Sr2Hg5In [Pmmn, orthorhombic] by DFT-r2SCAN → heat of formation -0.45 eV/atom
KMo2O4F5 [C2, monoclinic] by HSE06+D3 → heat of formation -2.28 eV/atom
LiGdSn [P63mc] by DFT-r2SCAN → heat of formation -0.72 eV/atom
ScZrN2 [I41/amd, tetragonal] by DFT-r2SCAN → heat of formation -2.10 eV/atom
NiMnO2 [R-3m, rhombohedral] by DFT-r2SCAN → heat of formation -1.53 eV/atom
Mg2Ti7O15 [P21/m, monoclinic] by DFT-r2SCAN → heat of formation -3.27 eV/atom
NiP [Cmcm, orthorhombic] by DFT-r2SCAN → heat of formation -0.37 eV/atom
CaGeN2 [I-42d, tetragonal] by DFT-PBEsol → heat of formation -0.76 eV/atom
Sc3CNCl2 [R3m, rhombohedral] by r2SCAN+rVV10 → heat of formation -1.93 eV/atom
Y3V4O12 [P21] by DFT-r2SCAN → heat of formation -3.14 eV/atom
Cs12Br13 [C2/m, monoclinic] by r2SCAN+rVV10 → heat of formation -1.96 eV/atom
CsNaSiAs2 [C2/m, monoclinic] by r2SCAN+rVV10 → heat of formation -0.52 eV/atom